Calculated properties

crystal, system, theory, remark, result
"amorphous multicomponent oxide with In, Ga and Zn cations in a mole ratio of 10:1:1", "In atom (neighbours O at 2.11, 2.14, 2.25, 2.34, 2.38 and 2.41 Å; nearest metal Ga at 3.17 Å; 5.49 Å from the defect) at an O vacancy (charge +1; the missing O was bonded to 3 In and 1 Zn; nearest metals In at 2.2 Å, In at 2.2 Å, Zn at 2.7 Å, In at 2.8 Å and Zn at 3.7 Å)", r2SCAN meta-GGA, a learned potential made the glass; this form is never the stable one in HSE06, s-projected atomic spin population (PAW sphere) 0.003 electrons; p spin population ρp inside the atom's PAW sphere 0.000 electrons; net spin of d character in the atom's projector augmented-wave sphere 0.000 electrons
"amorphous multicomponent oxide with In, Ga and Zn cations in a mole ratio of 2:1:3", "O atom (neighbours Zn at 1.92 Å (which has 4 O), In at 2.03 Å (4 O), In at 2.09 Å (6 O); 3.18 Å from the defect) at an O vacancy (charge +1; the missing O was bonded to 1 In and 2 Zn; nearest metals Zn at 1.6 Å, In at 2.0 Å, Zn at 2.5 Å, Zn at 3.3 Å and Zn at 3.4 Å)", HSE06 on r2SCAN geometries, a learned potential made the glass; the structure isn't a minimum in HSE06; it may ionize in a larger cell; this form is never the stable one in HSE06, s-projected atomic spin population (PAW sphere) 0.007 electrons; p spin population ρp inside the atom's PAW sphere 0.071 electrons
InGaZnO₄ in a low-density amorphous state at 5.24 g/cm³, "O atom (neighbours Zn at 2.00 Å (which has 3 O), In at 2.19 Å (6 O), In at 2.30 Å (5 O), In at 2.41 Å (5 O); 2.95 Å from the defect) at an O vacancy (charge +1; the missing O was bonded to 1 In and 2 Zn; nearest metals Zn at 2.1 Å, Zn at 2.2 Å, In at 2.2 Å, Zn at 3.5 Å and In at 5.0 Å)", LAK on r2SCAN geometries, a learned potential made the glass; this form is never the stable one in HSE06, s-projected atomic spin population (PAW sphere) 0.013 electrons; p spin population ρp inside the atom's PAW sphere 0.070 electrons
"amorphous multicomponent oxide with In, Ga and Zn cations in a mole ratio of 1:1:2", "In atom (neighbours O at 2.10, 2.11, 2.13, 2.16 and 2.18 Å; nearest metal Zn at 3.04 Å; 4.44 Å from the defect) at an O vacancy (charge +1; the missing O was bonded to 2 In and 2 Zn; nearest metals Zn at 1.8 Å, In at 2.2 Å, In at 2.5 Å, Zn at 2.6 Å and Ga at 3.3 Å)", r2SCAN meta-GGA, a learned potential made the glass; this form is never the stable one in HSE06, s-projected atomic spin population (PAW sphere) 0.002 electrons; p spin population ρp inside the atom's PAW sphere 0.000 electrons; net spin of d character in the atom's projector augmented-wave sphere 0.000 electrons
"amorphous multicomponent oxide with In, Ga and Zn cations in a mole ratio of 1:2:1", "Ga atom (neighbours O at 1.85, 1.89, 2.06 and 2.08 Å; H at 1.69 Å; nearest metal Zn at 2.88 Å; 1.69 Å from the defect) at an O vacancy holding one H (charge 0; as H on metal; the missing O was bonded to 2 In, 1 Ga and 1 Zn; nearest metals In at 1.7 Å, Zn at 1.9 Å, Ga at 2.5 Å, In at 2.7 Å and Zn at 3.9 Å)", HSE06 on r2SCAN geometries, a learned potential made the glass; this form is never the stable one in HSE06, s-projected atomic spin population (PAW sphere) 0.027 electrons; p spin population ρp inside the atom's PAW sphere 0.030 electrons; net spin of d character in the atom's projector augmented-wave sphere 0.008 electrons
"amorphous multicomponent oxide with In, Ga and Zn cations in a mole ratio of 3:1:1", "Ga atom (neighbours O at 1.83, 1.88, 2.03 and 2.14 Å; nearest metal In at 3.02 Å; 1.83 Å from the defect) at an O vacancy (charge +1; the missing O was bonded to 2 In and 1 Ga; nearest metals Ga at 1.8 Å, In at 2.0 Å, In at 2.9 Å, In at 3.3 Å and Zn at 3.3 Å)", HSE06 on r2SCAN geometries, a learned potential made the glass; this form is never the stable one in HSE06, s-projected atomic spin population (PAW sphere) 0.054 electrons; p spin population ρp inside the atom's PAW sphere 0.054 electrons; net spin of d character in the atom's projector augmented-wave sphere 0.007 electrons
amorphous Ga-Zn mixed oxide with a molar Ga-to-Zn ratio of 2:1, "Zn atom (neighbours O at 1.93, 1.95 and 2.04 Å; H at 1.92 Å; nearest metal Zn at 2.95 Å; 1.92 Å from the defect) at an O vacancy holding one H (charge 0; as H on metal; the missing O was bonded to 2 Ga and 1 Zn; nearest metals Zn at 1.9 Å, Ga at 2.0 Å, Ga at 2.5 Å, Ga at 2.7 Å and Ga at 3.2 Å)", LAK on r2SCAN geometries, a learned potential made the glass; this form is never the stable one in HSE06, s-projected atomic spin population (PAW sphere) 0.003 electrons; p spin population ρp inside the atom's PAW sphere 0.004 electrons; net spin of d character in the atom's projector augmented-wave sphere 0.006 electrons
amorphous In-Zn mixed oxide with a molar In-to-Zn ratio of 1:3, "Zn atom (neighbours O at 1.93, 1.93, 1.99 and 2.04 Å; nearest metal Zn at 2.69 Å; 2.54 Å from the defect) at interstitial H (charge 0; as H on metal; nearest metals Zn at 1.7 Å, Zn at 2.1 Å, Zn at 2.5 Å, Zn at 2.8 Å and Zn at 3.1 Å)", r2SCAN meta-GGA, a learned potential made the glass; the structure isn't a minimum in HSE06; this form is never the stable one in HSE06, s-projected atomic spin population (PAW sphere) -0.002 electrons; p spin population ρp inside the atom's PAW sphere -0.002 electrons; net spin of d character in the atom's projector augmented-wave sphere 0.005 electrons
amorphous Ga-Zn oxide (Ga:Zn = 5:1), "O atom (neighbours Ga at 1.89 Å (which has 3 O), Ga at 1.95 Å (4 O), Ga at 1.97 Å (6 O), Zn at 2.04 Å (4 O); 2.46 Å from the defect) at an O vacancy (charge +1; the missing O was bonded to 3 Ga and 1 Zn; nearest metals Ga at 1.7 Å, Ga at 2.1 Å, Ga at 2.1 Å, Zn at 2.7 Å and Ga at 3.5 Å)", LAK on r2SCAN geometries, a learned potential made the glass; this form is never the stable one in HSE06, s-projected atomic spin population (PAW sphere) 0.006 electrons; p spin population ρp inside the atom's PAW sphere 0.053 electrons
"amorphous multicomponent oxide with In, Ga and Zn cations in a mole ratio of 3:1:2", "In atom (neighbours O at 2.07, 2.10, 2.14 and 2.22 Å; nearest metal Zn at 3.23 Å; 2.11 Å from the defect) at an O vacancy (charge +1; the missing O was bonded to 2 In and 1 Ga; nearest metals Ga at 1.7 Å, In at 2.1 Å, In at 2.4 Å, Ga at 3.4 Å and Zn at 3.5 Å)", LAK on r2SCAN geometries, a learned potential made the glass; this form is never the stable one in HSE06, s-projected atomic spin population (PAW sphere) 0.027 electrons; p spin population ρp inside the atom's PAW sphere 0.020 electrons; net spin of d character in the atom's projector augmented-wave sphere 0.005 electrons
glassy Ga₂O₃, "O atom (neighbours Ga at 1.84 Å (which has 4 O), Ga at 1.88 Å (4 O), Ga at 2.04 Å (4 O); 2.99 Å from the defect) at an O vacancy holding one H (charge 0; as H on metal; the missing O was bonded to 3 Ga; nearest metals Ga at 1.8 Å, Ga at 1.9 Å, Ga at 2.1 Å, Ga at 3.1 Å and Ga at 3.3 Å)", r2SCAN meta-GGA, a learned potential made the glass; this form is never the stable one in HSE06, s-projected atomic spin population (PAW sphere) 0.015 electrons; p spin population ρp inside the atom's PAW sphere 0.070 electrons
amorphous Ga-Zn oxide (Ga:Zn = 1:5), "Zn atom (neighbours O at 1.95, 1.95, 2.03 and 2.06 Å; nearest metal Ga at 2.72 Å; 4.51 Å from the defect) at interstitial H (charge 0; as H on metal; nearest metals Zn at 1.7 Å, Zn at 1.8 Å, Zn at 3.0 Å, Zn at 3.2 Å and Zn at 3.3 Å)", HSE06 on r2SCAN geometries, a learned potential made the glass; this form is never the stable one in HSE06, s-projected atomic spin population (PAW sphere) -0.001 electrons; p spin population ρp inside the atom's PAW sphere -0.001 electrons; net spin of d character in the atom's projector augmented-wave sphere 0.002 electrons
amorphous Ga-Zn mixed oxide with a molar Ga-to-Zn ratio of 1:2, "H atom (neighbours Zn at 1.61 Å (which has 3 O), Zn at 1.75 Å (4 O); nearest O at 2.53 and 2.53 Å) at an O vacancy holding one H (charge 0; as H on metal; the missing O was bonded to 1 Ga and 2 Zn; nearest metals Zn at 1.4 Å, Zn at 2.0 Å, Ga at 2.6 Å, Ga at 3.2 Å and Zn at 3.5 Å)", r2SCAN meta-GGA, a learned potential made the glass; this form is never the stable one in HSE06, s-projected atomic spin population (PAW sphere) 0.003 electrons
"amorphous multicomponent oxide with In, Ga and Zn cations in a mole ratio of 1:3:2", "Ga atom (neighbours O at 1.78, 1.84, 1.84 and 1.95 Å; nearest metal Zn at 2.95 Å; 4.88 Å from the defect) at an O vacancy (charge +1; the missing O was bonded to 1 In and 2 Ga; nearest metals Ga at 1.8 Å, Ga at 1.9 Å, In at 2.7 Å, Zn at 3.4 Å and In at 3.5 Å)", HSE06 on r2SCAN geometries, a learned potential made the glass; this form is never the stable one in HSE06, s-projected atomic spin population (PAW sphere) 0.001 electrons; p spin population ρp inside the atom's PAW sphere 0.003 electrons; net spin of d character in the atom's projector augmented-wave sphere 0.002 electrons
amorphous In-Ga mixed oxide with a molar In-to-Ga ratio of 1:5, "O atom (neighbours Ga at 1.87 Å (which has 3 O), Ga at 1.92 Å (4 O), In at 2.19 Å (5 O); 2.37 Å from the defect) at an O vacancy (charge +1; the missing O was bonded to 1 In and 3 Ga; nearest metals Ga at 1.9 Å, Ga at 2.2 Å, Ga at 2.3 Å, In at 2.5 Å and Ga at 3.4 Å)", LAK on r2SCAN geometries, a learned potential made the glass; this form is never the stable one in HSE06, s-projected atomic spin population (PAW sphere) 0.009 electrons; p spin population ρp inside the atom's PAW sphere 0.050 electrons
"amorphous multicomponent oxide with In, Ga and Zn cations in a mole ratio of 2:1:2", "O atom (neighbours Ga at 1.87 Å (which has 3 O), Ga at 1.97 Å (5 O), Zn at 2.06 Å (4 O), Zn at 2.35 Å (4 O); 2.5 Å from the defect) at an O vacancy (charge +1; the missing O was bonded to 2 Ga and 1 Zn; nearest metals Ga at 1.6 Å, Zn at 2.2 Å, Ga at 2.7 Å, Zn at 2.9 Å and Ga at 3.4 Å)", HSE06 on r2SCAN geometries, a learned potential made the glass; this form is never the stable one in HSE06, s-projected atomic spin population (PAW sphere) 0.006 electrons; p spin population ρp inside the atom's PAW sphere 0.043 electrons
amorphous In-Zn mixed oxide with a molar In-to-Zn ratio of 2:1, "In atom (neighbours O at 2.05, 2.13, 2.18, 2.19 and 2.19 Å; nearest metal In at 3.03 Å; 2.13 Å from the defect) at an O vacancy (charge +1; the missing O was bonded to 3 In; nearest metals In at 2.0 Å, In at 2.1 Å, In at 2.9 Å, In at 3.2 Å and In at 3.7 Å)", r2SCAN meta-GGA, a learned potential made the glass; it may ionize in a larger cell; this form is never the stable one in HSE06, s-projected atomic spin population (PAW sphere) 0.012 electrons; p spin population ρp inside the atom's PAW sphere 0.004 electrons; net spin of d character in the atom's projector augmented-wave sphere 0.002 electrons
"amorphous multicomponent oxide with In, Ga and Zn cations in a mole ratio of 1:3:6", "Zn atom (neighbours O at 1.89, 1.93, 2.01 and 2.05 Å; nearest metal In at 3.08 Å; 4.38 Å from the defect) at an O vacancy (charge +1; the missing O was bonded to 1 Ga and 3 Zn; nearest metals Ga at 1.7 Å, Zn at 2.1 Å, Zn at 2.4 Å, Zn at 2.7 Å and Zn at 3.3 Å)", LAK on r2SCAN geometries, a learned potential made the glass; this form is never the stable one in HSE06, s-projected atomic spin population (PAW sphere) 0.005 electrons; p spin population ρp inside the atom's PAW sphere 0.004 electrons; net spin of d character in the atom's projector augmented-wave sphere 0.001 electrons
"amorphous multicomponent oxide with In, Ga and Zn cations in a mole ratio of 4:2:3", "O atom (neighbours In at 2.12 Å (which has 5 O), In at 2.16 Å (4 O), In at 2.22 Å (6 O), In at 2.47 Å (6 O); 2.79 Å from the defect) at an O vacancy (charge +1; the missing O was bonded to 3 In and 1 Zn; nearest metals Zn at 2.0 Å, In at 2.1 Å, In at 2.6 Å, In at 3.1 Å and Zn at 3.6 Å)", HSE06 on r2SCAN geometries, a learned potential made the glass; it may ionize in a larger cell; this form is never the stable one in HSE06, s-projected atomic spin population (PAW sphere) 0.014 electrons; p spin population ρp inside the atom's PAW sphere 0.064 electrons
amorphous Ga-Zn mixed oxide with a molar Ga-to-Zn ratio of 1:1, "Ga atom (neighbours O at 1.84, 1.85, 1.86 and 1.95 Å; nearest metal Zn at 2.76 Å; 4.65 Å from the defect) at an O vacancy (charge +1; the missing O was bonded to 1 Ga and 2 Zn; nearest metals Zn at 1.6 Å, Zn at 2.0 Å, Ga at 2.8 Å, Ga at 3.2 Å and Ga at 3.4 Å)", r2SCAN meta-GGA, a learned potential made the glass; this form is never the stable one in HSE06, s-projected atomic spin population (PAW sphere) 0.003 electrons; p spin population ρp inside the atom's PAW sphere 0.001 electrons; net spin of d character in the atom's projector augmented-wave sphere 0.000 electrons
amorphous In-Ga mixed oxide with a molar In-to-Ga ratio of 1:1, "In atom (neighbours O at 2.07, 2.10, 2.10, 2.29, 2.32 and 2.55 Å; nearest metal Ga at 3.18 Å; 4.02 Å from the defect) at an O vacancy (charge +1; the missing O was bonded to 3 Ga; nearest metals Ga at 1.8 Å, Ga at 2.0 Å, Ga at 2.5 Å, In at 3.4 Å and Ga at 3.9 Å)", LAK on r2SCAN geometries, a learned potential made the glass; it may ionize in a larger cell; this form is never the stable one in HSE06, s-projected atomic spin population (PAW sphere) 0.005 electrons; p spin population ρp inside the atom's PAW sphere 0.004 electrons; net spin of d character in the atom's projector augmented-wave sphere 0.001 electrons
"amorphous multicomponent oxide with In, Ga and Zn cations in a mole ratio of 3:2:1", "Zn atom (neighbours O at 1.93, 1.98, 2.00 and 2.01 Å; nearest metal In at 2.97 Å; 3.75 Å from the defect) at interstitial H (charge 0; as H on metal; nearest metals Zn at 1.7 Å, Ga at 2.5 Å, In at 2.8 Å, Ga at 2.9 Å and In at 2.9 Å)", HSE06 on r2SCAN geometries, a learned potential made the glass; this form is never the stable one in HSE06, s-projected atomic spin population (PAW sphere) -0.001 electrons; p spin population ρp inside the atom's PAW sphere 0.000 electrons; net spin of d character in the atom's projector augmented-wave sphere 0.004 electrons
amorphous In-Zn oxide (In:Zn = 1:1), "O atom (neighbours Zn at 1.93 Å (which has 4 O), Zn at 1.95 Å (4 O), Zn at 1.96 Å (3 O), In at 2.29 Å (6 O); 3.34 Å from the defect) at an O vacancy (charge +1; the missing O was bonded to 1 In and 2 Zn; nearest metals Zn at 1.7 Å, Zn at 1.9 Å, In at 2.4 Å, In at 3.4 Å and Zn at 3.6 Å)", r2SCAN meta-GGA, a learned potential made the glass; it may ionize in a larger cell; this form is never the stable one in HSE06, s-projected atomic spin population (PAW sphere) 0.004 electrons; p spin population ρp inside the atom's PAW sphere 0.048 electrons
"amorphous multicomponent oxide with In, Ga and Zn cations in a mole ratio of 5:1:6", "In atom (neighbours O at 2.05, 2.07, 2.14 and 2.53 Å; nearest metal Ga at 2.83 Å; 1.96 Å from the defect) with the most spin in its sphere at an O vacancy (charge +1; the missing O was bonded to 2 In and 1 Ga; nearest metals Ga at 1.6 Å, In at 2.0 Å, Zn at 3.2 Å, Zn at 3.3 Å and In at 3.3 Å)", HSE06 on r2SCAN geometries, a learned potential made the glass; this form is never the stable one in HSE06, s-projected atomic spin population (PAW sphere) 0.061 electrons; p spin population ρp inside the atom's PAW sphere 0.084 electrons; net spin of d character in the atom's projector augmented-wave sphere 0.012 electrons